Calculations on a (100)-oriented surface of TlSe-type GaInSe₂ (12.1 Å film) with r2SCAN yield a specific surface energy of 0.17 J m-2.
With optB86b-vdW, we obtain for Cu₂Mn₂N (P4/mmm) a DOS within ~0.4 eV of E_F of 0.670 states/eV per atom, a spin polarisation near the Fermi level of -39.08 % and a largest atomic spin magnetic moment of 3.715 Bohr magnetons.
Calculations on the neutral O vacancy (V_O) (next to 1 Cr and 2 Pd) in a sheet of Pd₂CrO₆ (27-atom cell) with PBEsol (remark: doubtful: the run may have ended in a false, metastable or unconverged electronic or spin state) yield an ionization potential of 6.87 eV.
With r2SCAN, we obtain for a (112̄0)-oriented surface of Co₂RuMo₃Si₃ (P3m1) (3.9 Å film) a DOS within ~0.2 eV of E_F of 0.879 states/eV per atom.
With PET-OMat-S (machine-learned potential), we obtain for Pd₄Ti₄ZrHf₃ (I4mm) a bulk elastic modulus of 131 GPa.
With HSE06, we obtain for a (010)-oriented surface of Ga₂Pt₄Ca₃ (C2/m) (8.5 Å film) (remark: doubtful: it includes the strain energy of another functional's geometry) a specific surface energy of 1.13 J m-2.
Calculations on Ca replacing Sr (Ca_Sr) (next to 5 Ga and 2 Ge) in Ga₃Sr₄Ge (Pmm2) (1 in 16) with PBEsol yield a ΔE_sub of -0.05 eV.
Calculations on a (100)-oriented surface of Y₂CaAs₂ (P4/mbm) (7.8 Å film) with r2SCAN yield a specific surface energy of 1.37 J m-2.